Computed values

According to SevenNet-0 (machine-learned potential), rhombohedral MgLu$_2$SnO$_6$ in R-3 has a shear modulus (Hill average) of 61.54 GPa, a Young's modulus (Hill average) of 154.6 GPa, an elastic constant C11 of 227.9 GPa, an elastic constant C12 of 95.68 GPa, an elastic constant C13 of 46.89 GPa and an elastic constant C33 of 150.9 GPa.

According to PBEsol, monoclinic Sc$_2$InGa$_2$N$_5$ in C2/m has a shear modulus (Hill average) of 114.6 GPa, a Young's modulus (Hill average) of 288.8 GPa, a Poisson's ratio (Hill average) of 0.260, a longitudinal speed of sound in a polycrystal of 7.444 km/s and a transverse speed of sound in a polycrystal of 4.239 km/s.

At the PET-OMAD-S (machine-learned potential) level, ε-ZrH2 in I4/mmm shows a shear modulus (Hill average) of 22.10 GPa, a Young's modulus (Hill average) of 62.69 GPa, an elastic constant C11 of 182.6 GPa, an elastic constant C12 of 108.5 GPa, an elastic constant C13 of 112.5 GPa and an elastic constant C33 of 134.3 GPa.

At the LDA level, Sn2PbSi5 in Cm shows a shear modulus (Hill average) of 45.01 GPa, a Young's modulus (Hill average) of 111.0 GPa, a highest zone-centre vibration of the computed cell of 488.0 cm⁻¹, a Poisson's ratio (Hill average) of 0.233, a longitudinal speed of sound in a polycrystal of 5.099 km/s and a transverse speed of sound in a polycrystal of 3.008 km/s.

According to PBEsol, monoclinic CdP$_4$ in P2$_1$/c has a shear modulus (Hill average) of 29.81 GPa, a Young's modulus (Hill average) of 77.58 GPa, a Poisson's ratio (Hill average) of 0.301, a longitudinal speed of sound in a polycrystal of 5.181 km/s and a transverse speed of sound in a polycrystal of 2.763 km/s.

According to PET-OMAD-S (machine-learned potential), trigonal RbKZn$_2$As$_2$ in P-3m1 has a shear modulus (Hill average) of 23.63 GPa, a Young's modulus (Hill average) of 57.99 GPa, an elastic constant C11 of 100.3 GPa, an elastic constant C12 of 28.53 GPa, an elastic constant C13 of 12.78 GPa and an elastic constant C33 of 42.94 GPa.

According to PET-OMat-S (machine-learned potential), rhombohedral In$_4$BP$_2$As$_3$ in R3m has a shear modulus (Hill average) of 26.99 GPa, a Young's modulus (Hill average) of 70.08 GPa, an elastic constant C11 of 88.20 GPa, an elastic constant C12 of 43.18 GPa, an elastic constant C13 of 33.46 GPa and an elastic constant C33 of 127.6 GPa.

According to MACE-MPA-0 (machine-learned potential), monoclinic Be$_2$Si$_2$P$_3$Sb in C2 has a shear modulus (Hill average) of 46.13 GPa, a Young's modulus (Hill average) of 116.5 GPa, a highest zone-centre vibration of the computed cell of 526.9 cm⁻¹, a Poisson's ratio (Hill average) of 0.263, a longitudinal speed of sound in a polycrystal of 6.654 km/s and a transverse speed of sound in a polycrystal of 3.776 km/s.

At the PET-OMAD-S (machine-learned potential) level, monoclinic wolframite ScNbO$_4$ shows a shear modulus (Hill average) of 60.74 GPa, a Young's modulus (Hill average) of 162.4 GPa, a Poisson's ratio (Hill average) of 0.337, a longitudinal speed of sound in a polycrystal of 7.129 km/s, a transverse speed of sound in a polycrystal of 3.538 km/s and an elastic Debye temperature of 523.5 K.

At the PBEsol level, orthorhombic In$_5$GaP$_4$Sb$_2$ in C222 shows a shear modulus (Hill average) of 27.25 GPa, a Young's modulus (Hill average) of 70.69 GPa, a Poisson's ratio (Hill average) of 0.297, a Vickers hardness (empirical estimate) of 4.114 GPa, a longitudinal speed of sound in a polycrystal of 4.284 km/s and a transverse speed of sound in a polycrystal of 2.302 km/s.

At the PET-OMAD-S (machine-learned potential) level, Zr2MoAu in P4/mmm shows a shear modulus (Hill average) of 41.20 GPa, a Young's modulus (Hill average) of 112.6 GPa, an elastic constant C11 of 195.0 GPa, an elastic constant C12 of 124.0 GPa, an elastic constant C13 of 116.2 GPa and an elastic constant C33 of 165.2 GPa.

According to PBEsol, monoclinic BaHCl$_2$ in P2/m has a shear modulus (Hill average) of 12.49 GPa, a Young's modulus (Hill average) of 33.34 GPa, a highest zone-centre vibration of the computed cell of 4135 cm⁻¹, a Poisson's ratio (Hill average) of 0.335, a longitudinal speed of sound in a polycrystal of 3.716 km/s and a transverse speed of sound in a polycrystal of 1.853 km/s.